When SrCoRuSi2 (I-4m2) is calculated with DFT-r2SCAN, the CIE 1976 lightness is 71, the a* value is 2, the color parameter b* is 3 and the metric chroma C*_ab is 4. We ran DFT-r2SCAN on Ca3MgCu (P21/m) and found that its CIE 1976 lightness is 90, its a* value is -1, its color parameter b* is 8 and its metric chroma C*_ab is 8. We ran DFT-r2SCAN on MoPt2Ge2Si (Pmc2_1) and found that its CIE 1976 lightness is 74, its a* value is 0.00, its color parameter b* is 1 and its metric chroma C*_ab is 1. We ran DFT-r2SCAN on TmPdGa (Pnma) and found that its CIE 1976 lightness is 79, its a* value is 2, its color parameter b* is 13 and its metric chroma C*_ab is 13. We ran r2SCAN+rVV10 on 1T-HfTe2 (P-3m1) and found that its CIE 1976 lightness is 73, its a* value is 0.00, its color parameter b* is 27 and its metric chroma C*_ab is 27. When CaIn2Ga4 (Cmcm) is calculated with DFT-r2SCAN, the CIE 1976 lightness is 86, the a* value is -1, the color parameter b* is 0.00 and the metric chroma C*_ab is 1. When AgGa5Al4 (C2/m) is calculated with DFT-r2SCAN, the CIE 1976 lightness is 91, the a* value is 0.00, the color parameter b* is -1 and the metric chroma C*_ab is 1. We ran DFT-r2SCAN on Ca3Au2 (R-3) and found that its CIE 1976 lightness is 87, its a* value is -1, its color parameter b* is 5 and its metric chroma C*_ab is 5.